Computed values

OH-terminated amorphous Al2O3 (7.2 OH nm⁻²), reaction [C2H2N3]H* + MoCl5 → [C2H2N3]MoCl4* + HCl at a full inhibitor layer of 1,2,4-triazole (bound by triazole + OH* → C2H2N3* + H2O; 2.7 per nm²), 1.11 nm² cell, gas at 10 Pa
functional: transition-state theory on r2SCAN+rVV10
remark: not checked against measurements; one patch of a glass that a learned potential made; the slab has a lower form; with estimated vibrations
log10 of the prefactor of the reaction from the adsorbed state in s⁻¹ (400 °C): 13.2
log10 of the rate constant of the reaction from the adsorbed state in s⁻¹ (400 °C): -8.6

ZnF2 bulk phase (space group P42/mnm), etch reaction ZnF2(s) + 2 H(Me2amd)(g) → Zn(Me2amd)2(g) + 2 HF(g) (Me2amd = N,N'-dimethylacetamidinate)
functional: ωB97M-V//r2SCAN+rVV10
remark: only r2SCAN+rVV10 has a lab check's verdict
overall reaction energy per atom removed: 2.70 eV

distorted cubic TaN(100) without adsorbates, surface Ta atom (bonded to 5 N and H, and to C of the adsorbate; 0.7 Å below the adsorbate-free surface's top heavy atom) beside intact adsorbed SiMe2(NMe2)2, coverage 0.65 per nm²
functional: RPBE ΔSCF on r2SCAN+rVV10 geometries
remark: its lab check passed, but had no case like this; the thin slab distorts; the surface is metastable, as it has a lower form; partly dissociated, with a bond stretched by over 18%; the slab is probably too thin, so it may be 0.4 eV off
core-level Ta 4f7/2 binding-energy shift (relative to the substrate's own line): -0.22 eV

rhombohedral IGZO (space group R3m, #160), As replacing Ga (As_Ga), ordered model, charge +2, no free-carrier scattering, 1e20 defects/cm³
functional: r2SCAN + T-matrix and Boltzmann transport
remark: this method missed its lab check on dopants that give free carriers; the defect's scattering is probably a little low; the real, disordered material conducts heat much less well
mean phonon-defect scattering rate from the force-constant change alone (0.5 THz): 0.0087 ns⁻¹
mean phonon-defect scattering rate from the force-constant change alone (1 THz): 0.12 ns⁻¹
mean phonon-defect scattering rate from the force-constant change alone (1.5 THz): 0.53 ns⁻¹
mean phonon-defect scattering rate from the force-constant change alone (2 THz): 1.8 ns⁻¹
mean phonon-defect scattering rate from the force-constant change alone (3 THz): 27 ns⁻¹
mean phonon-defect scattering rate from the force-constant change alone (4 THz): 34 ns⁻¹

amorphous oxide of Ga and Zn in the atomic ratio 5:1, O vacancy (charge +1; the missing O was bonded to 3 Ga; nearest metals Ga at 1.5 Å, Ga at 1.9 Å, Ga at 2.2 Å, Ga at 3.2 Å and Ga at 3.6 Å)
functional: DFT-HSE06
remark: not checked against measurements; a learned potential made the glass
energy relative to the mean of the two neighbouring charge states (positive if this form is never stable): 1.57 eV

formation of gas-phase W2Cl10 from crystalline W2Cl10, molecular crystal, space group P-1, 1 formula unit per primitive cell, hypothetical packing copied from the Mo analogue
functional: PBE0-D4//rev-vdW-DF2
remark: the same calculation in rev-vdW-DF2 missed its lab check on differences between like compounds; the crystal's electronic state is unsure
static sublimation energy (no vibrations): 130.5 kJ/mol
sublimation enthalpy at 298 K: 125.6 kJ/mol
D4 dispersion part of the static sublimation energy: 157.9 kJ/mol

ZrO2:Ba (6.25 cat%) in the monoclinic P21/c phase with compensating V_O on 3.12% of sites, clamped to the polar phase's (111) plane at 0% biaxial strain, in its own lowest orientation, one quasi-random Zr30Ba2O62 cell
functional: DFT (LDA)
remark: not checked against measurements; the monoclinic phase is strongly distorted
mean static permittivity (at fixed strain): 21.6
static permittivity normal to the film (at fixed strain, with its long axis at about 55° to the film's normal, its twofold axis at about 55° to the film's normal and the normal within its obtuse angle): 23.3
mean optical permittivity: 5.46
lowest principal static permittivity (at fixed strain): 20.2
middle principal static permittivity (at fixed strain): 20.8
highest principal static permittivity (at fixed strain): 23.6

missing O atom with H added, near the boundary of amorphous Al2O3 on amorphous InGa3Zn2O8, 0.4 Å into the amorphous Al2O3 from interface 2
functional: HISS
remark: one site in one model; shallow levels aren't counted; the passivant doesn't stay bonded at the defect; includes a wider rearrangement of the stack
stable charge with the Fermi level at the VBM of amorphous InGa3Zn2O8: 3 e
stable charge with the Fermi level at the CBM of amorphous InGa3Zn2O8: 1 e

Cu2Cd Laves phase (space group P6_3/mmc, #194), (0001) top surface, current along [11-20], single crystal with fully diffuse surfaces
functional: r2SCAN + a Boltzmann size-effect model
remark: not checked against measurements; its bulk resistivity comes from a calculation that missed its lab check
thin-film resistivity at 295 K (5 nm thick): 11.7 μΩ cm
thin-film resistivity at 295 K (10 nm thick): 9.15 μΩ cm
thin-film resistivity at 295 K (20 nm thick): 7.74 μΩ cm

amorphous In-Ga-Zn oxide (In:Ga:Zn = 3:1:1), O atom (bonded to 2 In, 1 Ga and 1 Zn; 3.09 Å from the defect) at an O vacancy (charge +2; the missing O was bonded to 2 In and 2 Zn; nearest metals Zn at 2.2 Å, Zn at 2.7 Å, In at 2.9 Å, Ga at 3.1 Å and Ga at 3.1 Å)
functional: DFT-r2SCAN
remark: not checked against measurements; a learned potential made the glass; without the cell's charged background, about 0.2 eV higher per unit of positive charge; with the core hole its sign may differ
initial-state O 1s binding-energy shift (relative to its element's mean in the defect-free film): 0.66 eV
initial-state O 1s binding-energy shift (relative to the same atom without the defect): -0.01 eV

amorphous HfO2 with 6.7 OH per nm², reaction C5H13O2Si* + H2 → C5H14O2Si + H* at a full inhibitor layer of trimethoxy(propyl)silane (bound by Si(nPr)(OMe)3 + H* → SiC5H13O2* + CH4O; 2.5 per nm²), 1.19 nm² cell
functional: HSE06-D3(BJ)//r2SCAN+rVV10
remark: r2SCAN+rVV10 missed its lab check on layers' densities and losses; one patch of a glass that a learned potential made; the reference surface relaxed to a lower form
reaction energy (from the separated reactants to the adsorbed products): 1.68 eV
reaction energy (from the separated reactants to the separated products): 2.23 eV
desorption energy of the gaseous product: 0.56 eV

the gas-phase dissociative ionization e⁻ + PCl2(NEtMe) → PCl(NEtMe) + Cl⁺ + 2 e⁻
functional: r2SCAN-D4//ωB97X-D3(BJ)
remark: not checked against measurements
thermochemical threshold energy at 0 K: 16.48 eV

cubic nickel disilicide (space group Fm-3m, #225), free-standing 1.05 nm diameter [100] nanowire, 36 atoms per repeat, as Ni12Si24
functional: DFT-r2SCAN
mean change in bond length on relaxing from the ideal cut: -1.3 %
largest distance between nuclei across the wire: 9.8 Å

free pair of neutral arsenic and krypton atoms, lowest electronic state found, relative to the separate atoms
functional: scalar-relativistic PBE0
remark: not checked against measurements
interaction energy (0.7 Å apart): 600.8 eV
interaction energy (0.8 Å apart): 357.2 eV
interaction energy (0.9 Å apart): 225.8 eV
interaction energy (1 Å apart): 148.9 eV
interaction energy (1.1 Å apart): 100.4 eV
interaction energy (1.2 Å apart): 68.15 eV

amorphous oxide of In and Ga in the atomic ratio 2:1, In atom (bonded to 5 O at 2.06 to 2.20 Å), defect-free, quenched sample 2
functional: HSE06 on r2SCAN geometries
remark: such values missed their lab check, which had only other elements; a learned potential made the glass
quadrupole coupling C_Q of ¹¹⁵In: 186 MHz

gas-phase dissociative ionization e⁻ + GaMe(PH3) → GaMe⁺ + PH3 + 2 e⁻
functional: PBE0-D3(BJ)//ωB97X-D3(BJ)
remark: not checked against measurements
thermochemical threshold energy at 0 K: 7.88 eV

an isolated pair of neutral Ag and Bi atoms, lowest electronic state found, the interaction energy over the bare nuclei's repulsion
functional: scalar-relativistic r2SCAN
remark: not checked against measurements
screening function (0.4 Å apart): 0.0611
screening function (0.45 Å apart): 0.0482
screening function (0.5 Å apart): 0.0388
screening function (0.6 Å apart): 0.0262
screening function (0.7 Å apart): 0.0178
screening function (0.8 Å apart): 0.0121

amorphous oxide of In and Ga in the atomic ratio 1:5, Ga atom (bonded to 4 O at 1.82 to 1.87 Å) (the higher in coupling of 2 such), defect-free, quenched sample 2
functional: HSE06 on r2SCAN geometries
remark: such values missed their lab check; a learned potential made the glass
quadrupole coupling C_Q of ⁷¹Ga: 21.9 MHz

a-InGaZnO (In:Ga:Zn = 5:1:3), O atom (bonded to 2 In and 1 Ga at 1.84 to 2.11 Å), defect-free, quenched sample 4
functional: HSE06 on r2SCAN geometries
remark: such values missed their lab check; a learned potential made the glass
quadrupole coupling C_Q of ¹⁷O: 4.81 MHz

monoclinic (P21/c) ZrO2 with Mg on 3.12% of the cation sites and compensating vacancies on 1.56% of the O sites, stress-free, one quasi-random Zr31MgO63 cell
functional: r2SCAN+rVV10
effective coordination number of Mg: 5.7
mean bond length of Mg: 2.114 Å
effective coordination number of Zr: 6.6
mean bond length of Zr: 2.138 Å
effective coordination number of O: 3.4
mean bond length of O: 2.139 Å

gas-phase reaction AlMe2(iPr) → AlMe2 + iPr
functional: PBE0-D3(BJ)
Al-C distance to the leaving ligand in the reactant: 1.976 Å
total Wiberg-Mayer bond order to the leaving ligand: 0.78
relaxed force constant of the bond that breaks: 209 N/m
Bader charge on the leaving ligand in the reactant: -0.76 e
electronic dissociation energy to unrelaxed fragments: 336 kJ/mol

the gas-phase insertion GeCl4 + SiF2 → GeCl3SiClF2
functional: transition-state theory with Eckart tunneling on ωB97M-V//ωB97X-D3(BJ)
remark: this method missed its lab check on rates; may be far slower at low pressure
log10 of the rate constant in cm³ molecule⁻¹ s⁻¹ (100 °C, high-pressure limit): -22.4
log10 of the rate constant in cm³ molecule⁻¹ s⁻¹ (200 °C, high-pressure limit): -20.7
log10 of the rate constant in cm³ molecule⁻¹ s⁻¹ (300 °C, high-pressure limit): -19.5
log10 of the rate constant in cm³ molecule⁻¹ s⁻¹ (400 °C, high-pressure limit): -18.7

H interstitial near the HfO2–Si(001) interface, 3.7 Å into the Si from interface 1, the upper (001) face of Si against HfO2, bonded to 2 Si at charge +1, bonded to 1 Si at charge -1
functional: DFT-HSE06
remark: one site in one model; a metastable level; its depth differs with its charge; this method missed its lab check; includes rebonding
vertical level above valence band of Si (charge -1 to 0): 0.42 eV
relaxation energy after the vertical transition (charge -1 to 0): 0.38 eV
mass-weighted displacement ΔQ between the charge states (0/-1): 6.9 amu^½ Å

Si3Ge in the P-4m2 structure with 1.56% substitution of Ge by In (1.9×10²⁰ cm⁻³), ordered alloy, periodic array of neutral dopants, at the undoped r2SCAN lattice, no spin-orbit coupling
functional: LAK on r2SCAN geometries
remark: the same calculation in HSE06 missed its lab check
theoretical change in the band gap (undoped host with as many holes in jellium): 0.004 eV
optical effective mass (undoped host with as many holes in jellium): 0.329 m_e
unscreened plasma energy (undoped host with as many holes in jellium): 0.889 eV

bare Co(0001) surface, ordered monolayer of the carboxylic acid C13H26O2 (R-COOH → RCOO* + ½ H2, R = dodecyl), 3.81 molecules per nm², 1 per cell
functional: r2SCAN+rVV10 on rev-vdW-DF2 geometries
remark: not checked against measurements
reaction energy per molecule (from the uncoated surface and the gas, negative if favourable): -2.02 eV
work function of the uncoated surface: 5.12 eV

amorphous SiN:H containing 20 at.% hydrogen (modeled as Si44N62H26), reaction Si-N + HF → Si-F + H-N of one molecule with one Si-N bond, at one 1.8 Å bond picked as typical, with the attacked Si bonded to 4 N, and the leaving N to 3 Si at angles of 113° and 140° to the bond
functional: rev-vdW-DF2 on r2SCAN+rVV10 geometries
remark: not checked against measurements; the glass is a bond-switching model
energy of the molecule beside the bond before it reacts (relative to the free gas and the empty glass): -0.13 eV

Y in place of Hf paired with a vacancy of O at the 180° domain wall on (010) in polar orthorhombic (Pca21) Hf0.5Zr0.5O2, with the tetragonal pattern kept and the polar layers in register, cations ordered in planes that alternate along c, charge +1, defect at (0, 0, 0) and (0.25, -0.25, 0.25) of the non-polar parent's cell, 3-fold O site, one defect per 53 Å² of wall
functional: PBEsol on r2SCAN+rVV10 geometries
remark: not checked against measurements; the wall slides freely from some places; the wall is held partway through a step, so it depends on the defects' spacing; uncorrected for its images' field, which can attract the wall
binding energy to the wall (positive if they attract): 0.449 eV

H interstitial in an amorphous In-Zn mixed oxide (In:Zn = 1:2 by moles of metal), mean over samples, Fermi level at the conduction band minimum, against ½H2
functional: DD-PBE0
remark: a learned potential made the glass; not checked against measurements
formation energy at the most stable site (charge +1): -1.00 eV
formation energy at the most stable site (charge -1, counting only the hydride at -1): 0.57 eV

SiF3CH3(ads) on Mo(110)
functional: r2SCAN+rVV10//rev-vdW-DF2
remark: the same calculation in rev-vdW-DF2 missed its lab check on binding energies
harmonic free energy of adsorption at 10 Pa (200 °C): 0.67 eV
harmonic free energy of adsorption at 10 Pa (300 °C): 0.89 eV
harmonic free energy of adsorption at 10 Pa (400 °C): 1.11 eV

Rh (space group Fm-3m), Co migration by the vacancy mechanism, on Rh's site, paired with a vacancy of Rh
functional: optB86b-vdW on r2SCAN geometries
remark: not checked against measurements
migration barrier (in all three dimensions): 1.61 eV
top of the highest hop in which the guest moves (above the lowest guest-vacancy pair): 1.30 eV
solute-vacancy binding energy (positive if they attract): 0.02 eV

tetragonal Ru2Al3 (space group I4/mmm, #139), N interstitial (N_i), most stable site, N next to 2 Al and 4 Ru
functional: DFT-r2SCAN
remark: rough, from a coarse k-mesh
relaxation volume: 6.6 Å³

an isolated pair of neutral Br and Nb atoms, lowest electronic state found, relative to the separate atoms
functional: scalar-relativistic CCSD(T)
remark: not checked against measurements; less sure, as one determinant describes the pair poorly
interaction energy (1.8 Å apart): 2.416 eV